DFT results

When the surface reaction CH3CH(CH3)OH_ads → CH3CH(CH2)OH_ads + H_ads on Ru(0001) with 11.8 × 10¹⁴ cm⁻² of preadsorbed F (periodic surface cell of 1.02 square nanometres) is calculated with r2SCAN+rVV10//rev-vdW-DF2 (remark: the same calculation in rev-vdW-DF2 missed its lab check on clean surfaces' barriers; the barrier may be too high, as the path starts above the reactants' lowest state; any barrier to entering the layer is left out), the ETS relative to the gas-phase reactant is -0.29 eV. When the reaction Ir(EtCp)(CO)2* → Ir(EtCp)(CO)* + CO* on Ir(111) precovered with 5.6 CO per nm² (periodic surface cell of 1.61 square nanometres) is calculated with r2SCAN+rVV10//rev-vdW-DF2 (remark: the same calculation in rev-vdW-DF2 missed its lab check on clean surfaces' barriers; any barrier to entering the layer is left out; the top lies below the separated reactants or products), the ETS relative to the gas-phase reactant is -3.25 eV.